BaCdO₂ (barium cadmium oxide) in No. 152 by HSE06 => formation energy -1.82 eV per atom
Pt₃Ge₂ (platinum germanide) in No. 63 by WC (remark: doubtful: it includes the strain energy of another functional's geometry) => formation energy -0.44 eV per atom
SrIrZn in Imma by MS-B86bl (remark: doubtful: it includes the strain energy of another functional's geometry) => formation energy -0.13 eV per atom
PbCdSe₂ (lead cadmium selenide) in No. 115 by rVV10+SOC => formation energy -0.38 eV per atom
KRb₃Pd₂O₄ (potassium rubidium palladium oxide) in No. 8 by PBEsol => formation energy -1.03 eV per atom
Au6SnSb in Fm-3m by mBEEF => formation energy 0.01 eV per atom
YPdAl2 in Cmcm by r2SCAN+SOC => formation energy -0.85 eV per atom
SrGaP in P3m1 by PET-OMAD-S (machine-learned potential) => formation energy -0.71 eV per atom
KInO2 in P63/mmc by HSE06 => formation energy -1.59 eV per atom
BaSe₃ (barium triselenide) in No. 113 by PBEsol => formation energy -1.09 eV per atom
RbNa2CuO2 in I4mm by PBEsol => formation energy -1.12 eV per atom
WMoS2Se2 in P-6m2 by r2SCAN+D3(BJ) => formation energy -0.86 eV per atom
IrGe₂ (iridium germanide) in No. 58 by LDA => formation energy -0.27 eV per atom
HgSeTe₄Zn₄ in No. 82 by HSE06 => formation energy -0.58 eV per atom
YSc₃C₂ (yttrium scandium carbide) in No. 166 by SCAN (remark: doubtful: it includes the strain energy of another functional's geometry) => formation energy -0.55 eV per atom
CN₂V₃ in No. 46 by PBEsol => formation energy -0.82 eV per atom